First-principles data

Br1 Cl3 Cs2 I2 Sn1 in No. 42 by DFT-PBEsol (remark: doubtful) → mean electronic relative permittivity 3.751, long-wavelength refractive index (mean over directions) 1.937
Pb1 Se1 Te1 Zn1 in No. 9, cell parameters taken from CdZnSeTe by DFT-PBEsol → lowest optical phonon at the zone centre (negative if imaginary) 12.78 cm⁻¹
Mo2 Ru1 in No. 123 by DFT-PBEsol → volume 14.8 Å³/atom
C11b Ti2Pd by hybrid DFT (HSE06) → formation energy -0.51 eV/atom
Ir3 Ta1 in No. 194, cell parameters taken from TaNi3 by optB88-vdW → density of states within about 0.2 eV of the Fermi level 0.279 states/eV per atom
CdZnS2 in R3m, -0.8% uniaxial strain along [0001] by Stillinger-Weber (force field) → energy relative to the unstrained cell 0.500 meV/atom, uniaxial stress, positive in tension -0.912 GPa
Ca2 O3 Sr1 in No. 164, P = 6 GPa by HSE06+BSE → refractive index at 589 nm with excitons 2.030
In2 N1 Zr2 in No. 166 by PET-MAD-S 1.6 (machine-learned potential) → elastic constant C44 37.24 GPa, Poisson's ratio (Hill average) 0.275, longitudinal speed of sound in a polycrystal 4.617 km/s, transverse speed of sound in a polycrystal 2.572 km/s, elastic Debye temperature 318.3 K
Cu1 F6 Sn1 in No. 2, ε_[010] = -4.5%, uniaxial by DFT-PBEsol → lowest optical phonon at the zone centre (negative if imaginary) 103.6 cm⁻¹
ordered MoS0.5SeTe0.5 in No. 156 by DFT (r2SCAN) (remark: doubtful: it includes the strain energy of another functional's geometry) → formation energy -0.43 eV/atom
RbFeSe2 in C2/c, -0.8% biaxial strain in the (010) plane by HSE12s → calculated band gap 2.37 eV
ordered In0.5GaAl0.5O3 in No. 148, biaxial ε∥ = +1.5%, (0001) plane by r2SCAN+D3(BJ)-ATM → lowest optical phonon at the zone centre (negative if imaginary) 117.6 cm⁻¹, mean electronic relative permittivity 3.797, long-wavelength refractive index (mean over directions) 1.948, birefringence (extraordinary less ordinary index) -0.170
Ta2PtAl3 in R-3m by hybrid DFT (HSE06) → density of states within about 0.2 eV of the Fermi level 0.341 states/eV per atom
ordered In0.5Ga2.5BSb4 in No. 160, ε_[11-20] = -1%, uniaxial by hybrid DFT (HSE06) → energy relative to the unstrained cell 0.671 meV/atom, uniaxial stress, positive in tension -0.811 GPa
Au1 C1 Mn1 Sc2 in No. 123 by DFT (r2SCAN) (remark: not the ground state; without LO-TO splitting) → highest zone-center phonon frequency 646 cm-1
ordered BaCdZn0.5Hg0.5Au2 in No. 21 by DFT (r2SCAN) → formation energy -0.55 eV/atom